formula; symmetry; case; theory; remark; result
gas-phase dissociative ionization e⁻ + Ru(NMe2)2 → Ru(NMe2) + NMe2⁺ + 2 e⁻; -; -; PBE0-D3(BJ)//ωB97X-D3(BJ); "not checked against measurements; a ground state's spin is unsure; the ion is taken intact, though it has a lower isomer"; thermodynamic threshold (T = 0 K) 11.50 eV
zinc-blende gallium monoarsenide; F-43m; I_As defect, charge +2, no free-carrier scattering, 1e20 defects/cm³; PBEsol (partly with r2SCAN force constants) + T-matrix and Boltzmann transport; "the same calculation in r2SCAN missed its lab check on dopants that give free carriers; the defect's scattering is probably a little low"; "relative decrease in lattice thermal conductivity κ_L at room temperature 44 %; added lattice thermal resistivity Δ(1/κ_L) at room temperature 22 m K/kW"
reaction 21/4 RhSi(s) + RhF6(g) → 5/4 Rh5Si3(s) + 3/2 SiF4(g); -; -; r2SCAN+rVV10//rev-vdW-DF2; this method missed its lab check, putting depositions too far uphill; "reaction energy without zero-point or thermal corrections -14.21 eV; Δ_rG at 200 °C, p_i = 1 bar for every gas -14.65 eV; Δ_rG at 300 °C, p_i = 1 bar for every gas -14.74 eV; Δ_rG at 400 °C, p_i = 1 bar for every gas -14.84 eV"
H2* + Cl* → HCl* + H* on IrAl (110), mixed Al–Ir terminated surface; -; -; optB88-vdW//rev-vdW-DF2; not checked against measurements; reaction energy E_rxn, non-interacting separate adsorbates 0.23 eV
a-In–Ga–Zn–O with cation ratio In:Ga:Zn = 5:1:6; -; "O atom (bonded to 2 In and 2 Zn; 3.05 Å from the defect) at an O vacancy holding one H (charge +1; as H on metal; the missing O was bonded to 1 In, 1 Ga and 1 Zn; nearest metals Zn at 1.8 Å, Ga at 2.0 Å, In at 2.7 Å, Zn at 3.3 Å and Zn at 3.4 Å)"; r²SCAN; "such values missed their lab check; a learned potential made the glass"; "¹⁷O quadrupole coupling constant (C_Q) 2.57 MHz; η (EFG) 0.42"
amorphous In-Ga-Zn oxide (In:Ga:Zn = 3:2:1); -; "In atom (neighbours O at 2.05, 2.07, 2.23 and 2.52 Å; nearest metal Ga at 2.96 Å; 2.4 Å from the defect) with the most spin in its sphere at an O vacancy holding one H (charge 0; as H on metal; the missing O was bonded to 2 In, 1 Ga and 1 Zn; nearest metals Ga at 1.9 Å, In at 2.4 Å, Zn at 2.5 Å, In at 2.6 Å and In at 3.6 Å)"; LAK on r2SCAN geometries; "a learned potential made the glass; it may ionize in a larger cell; this form is never the stable one in HSE06"; "s-projected atomic spin population (PAW sphere) 0.173 electrons; p-orbital spin population in the atom's PAW sphere 0.108 electrons; n_d↑ − n_d↓ in the atom's PAW sphere -0.003 electrons"
[Ag(OH)2]⁻ in aqueous solution; -; linear, singlet; B3LYP-D4/C-PCM with no outer waters; -; Ag–OH distance 2.081 Å
cubic yttrium sesquioxide; Ia-3; Be_Y defect, on the 8a site with 6 O neighbours at a mean 2.28 Å; r²SCAN; this charge state isn't settled; "Bader charge on Be for defect charge state q = +3 1.76 e; Bader charge on Be for defect charge state q = +2 1.76 e; Bader charge on Be for defect charge state q = -1 1.75 e"
HF-facilitated water attack on cluster-modeled SiGe (Ge(SiH3)(OH)2-SiH3) with Ge-Si bond rupture in an aqueous medium; -; 3 further explicit waters, etchant at 1 mol/L, direct path with no adduct; LC-ωPBE-D3(BJ)/SMD//B3LYP-D4; this method missed its lab check; "relative Gibbs energy of the pre-reactive complex (25 °C, separated reactants as zero) 21.1 kJ/mol; ΔG(separated reactants → TS, 25 °C) for concerted Ge–O formation, Ge–Si cleavage and H transfer 172.7 kJ/mol; relative Gibbs energy of the post-reaction complex (25 °C, separated reactants as zero) -0.5 kJ/mol"
Si–N bond cleavage by F⁻ in the silicon nitride cluster model Si(OH)3-NH2 in aqueous solution; -; 3 further explicit waters, etchant at 1 mol/L, associative path; LC-ωPBE-D3(BJ)/SMD//B3LYP-D4; "this method missed its lab check; ωB97M-V's Si-N barriers are far below those from measured etch rates"; "Gibbs energy of activation at 25 °C taken as the largest increase from the reactants or any preceding minimum 49.8 kJ/mol; log10 of the Eyring rate constant per bond (s⁻¹) at 25 °C and 1 M etchant 4.1"
third transition state in the aqueous cleavage of the Si-O bond of Si(NH2)3-OSiH3 (a cluster model of silicon oxynitride) by HF with H3O⁺; -; "3 further explicit waters, etchant at 1 mol/L, its parts already together, associative path; at this point: Si-O forms"; ωB97M-V/SMD//B3LYP-D4; -; "Si–O(leaving group) Wiberg bond index 0.68; q_IAO(central Si) 1.83 e; IAO charge q(O) of the leaving atom -1.02 e; Wiberg bond index of the forming Si–O bond 0.14"
Ru(0001), with a quarter layer of O in hcp hollows (2×2); -; "surface Ru atom (bonded to 9 Ru, and to N of the adsorbate; 1.1 Å below the adsorbate-free surface's top heavy atom) beside intact adsorbed NF3, coverage 0.99 per nm²"; PBEsol ΔSCF on r2SCAN+rVV10 geometries; "its lab check passed, but had no case like this; at best metastable, as a reacted form is lower"; "Ru 3d5/2 core-level binding energy relative to E_F (calibrated against one experimental peak) 279.68 eV; XPS chemical shift of Ru 3d5/2 from the substrate component -0.31 eV"